Computed values

orthorhombic Co2 Fe3 Ni2 Pt1 (Fmmm); EAM (force field); lowest ω_opt(Γ) (< 0 if imaginary) 73.94 1/cm